| formula | theory | remark | base-10 logarithm of the high-pressure limiting rate constant (in s⁻¹) at 200 °C | base-10 logarithm of the high-pressure limiting rate constant (in s⁻¹) at 300 °C | base-10 logarithm of the high-pressure limiting rate constant (in s⁻¹) at 400 °C |
|---|---|---|---|---|---|
| gas-phase reaction TeH(SMe) → Te + MeSH | transition-state theory on ωB97M-V//PBE0-D3(BJ) | not checked against measurements; the products need a change of spin | -1.6 | 0.9 | 2.7 |
| the gas-phase reaction Se(OEt)2 → Se(OH)(OEt) + C2H4 | transition-state theory on PBE0-D3(BJ) | not checked against measurements | -12.4 | -7.8 | -4.5 |
| gas-phase reaction Hf(NMe2)3(NEt2) → HfH(NMe2)3 + EtN=CHMe | transition-state theory on ωB97M-V//PBE0-D3(BJ) | not checked against measurements; the saddle lies below the separated products | -4.6 | -1.5 | 0.7 |
| gas-phase reaction Cu(OEt) → CuH + MeCHO | transition-state theory on r²SCAN-D4//PBE0-D3(BJ) | not checked against measurements | 1.9 | 3.9 | 5.3 |
| gas-phase reaction SnMe3(NEt2) → SnHMe3 + EtN=CHMe | transition-state theory on ωB97M-V//PBE0-D3(BJ) | not checked against measurements | -14.3 | -9.4 | -6.0 |
| gas-phase reaction SiH3(OtBu) → SiH3(OH) + Me2C=CH2 | transition-state theory on r²SCAN-D4//PBE0-D3(BJ) | not checked against measurements | -9.3 | -5.3 | -2.5 |
| gas-phase reaction S(NEtMe)2 → SH(NEtMe) + MeN=CHMe | transition-state theory on PBE0-D3(BJ) | not checked against measurements | -27.2 | -20.1 | -15.1 |
| the gas-phase reaction TaCl4(NHEt) → TaHCl4 + HN=CHMe | transition-state theory on ωB97M(2)//PBE0-D3(BJ) | not checked against measurements; the saddle lies below the separated products | -4.6 | -1.5 | 0.7 |